Computed values

compound	method	remark	transition-state energy relative to the adsorbed reactant [eV]	apparent activation barrier, referenced to the gas-phase reactant [eV]
the reaction (CH3)2NNH2* → N(CH3)2* + NH2* on Ru(0001)	RPBE//rev-vdW-DF2	-	0.34	-0.15
AlI₃(ads) → AlI₂(ads) + I(ads) on Al-terminated Al₃Ti(110)	r2SCAN+rVV10//rev-vdW-DF2	the same calculation in rev-vdW-DF2 missed its lab check; it probably has a faster way to split	0.00	-2.47